Computed values

Q: What does r2SCAN meta-GGA give for intermetallic Y2Pd5Cu2Zn [P4/mbm]?
A: The R(450 nm) is 54 %, the R(550 nm) is 60 %, the R(633 nm) is 61 % and the R(650 nm) is 61 %.